First-principles data

r²SCAN+D4 gives hexagonal AuHg<sub>3</sub> in P6<sub>3</sub>/mmc (remark: doubtful) a density of states within about 0.2 eV of the Fermi level of 0.336 states/eV per atom.
PBE+D4 gives trigonal BAl<sub>2</sub>Sb<sub>2</sub>As in P3m1 a density of states within about 0.2 eV of the Fermi level of 0.095 states/eV per atom.
PBE gives trigonal TaMo<sub>2</sub> in P-3m1 a density of states within about 0.2 eV of the Fermi level of 0.504 states/eV per atom and a mean Fermi velocity of 7.611 10⁵ m/s.
PBE predicts that RuNi2Ge in Fm-3m has a density of states within about 0.2 eV of the Fermi level of 1.327 states/eV per atom and a mean Fermi velocity of 1.690 10⁵ m/s.